Simulation summary

Compound, Symmetry, System, Functional, Remark, Result
monoclinic zirconium dioxide, #14, "Ge_{Zr}–Ta_{Zr} complex, charge 0, spin 1/2, about C1 symmetry, nucleus: Zr with 7 O at 2.05 to 2.28 Å, 3.65 Å from the atom with the most spin", hybrid DFT (HSE06), not checked against measurements; this charge is never the stable one, quadrupole coupling eQVzz/h of ⁹¹Zr -20.4 MHz; field-gradient asymmetry η 0.76
ordered Hf₀.₅Zr₀.₅O₂, #7, "C_{O}–La_{Zr} complex, polar orthorhombic phase, Hf and Zr in alternate (001) planes, charge 0, spin 1/2, on the O site with 1 Hf and 2 Zr at a mean 2.11 Å, about C1 symmetry, nucleus: Zr with 7 O at 2.00 to 2.45 Å and 1 C at 2.18 Å, 2.18 Å from the atom with the most spin", hybrid DFT (HSE06), -, quadrupole coupling eQVzz/h of ⁹¹Zr 75.7 MHz; field-gradient asymmetry η 0.57; net spin on the atom (in its Voronoi cell) 0.012 electrons; net s spin on the atom (in its PAW sphere) 0.002 electrons; net p spin on the atom (in its PAW sphere) 0.002 electrons; net d spin on the atom (in its PAW sphere) 0.005 electrons